DFT results

With DFT (PBE), we obtain for EuMgPd$_{2}$ (P6$_{3}$/mmc, hexagonal) a mean atomic volume of 21.4 Å^3/atom.